crystal, space group, case, theory, result
ilmenite-type manganese titanate, -, biaxially strained by -3% in the (0001) plane, PBE+U, net spin moment 0.00 μB per atom
MgNiPCl, I4̄m2, -, DFT-PBE, ΔH_f -0.46 eV/atom